Computed values

Crystal; Space group; Method; Result
AgMnCr4S8; F-43m; r2SCAN; "centroid of the Ag-projected phonon DOS 101 1/cm; centroid of the Mn-projected phonon DOS 175 1/cm; centroid of the Cr-projected phonon DOS 215 1/cm; centroid of the S-projected phonon DOS 260 1/cm"
Ti2AlN (titanium aluminum nitride); R3m, rhombohedral; r2SCAN; "centroid of the Ti-projected phonon DOS 286 1/cm; centroid of the Al-projected phonon DOS 248 1/cm; centroid of the N-projected phonon DOS 555 1/cm"
LaNiSb (lanthanum nickel antimonide); F-43m, cubic; r2SCAN; "centroid of the La-projected phonon DOS 123 1/cm; centroid of the Ni-projected phonon DOS 99 1/cm; centroid of the Sb-projected phonon DOS 120 1/cm"
Zn3BeO4 (zinc beryllium oxide); Pmn21, orthorhombic; r2SCAN; "centroid of the Zn-projected phonon DOS 189 1/cm; centroid of the Be-projected phonon DOS 633 1/cm; centroid of the O-projected phonon DOS 477 1/cm"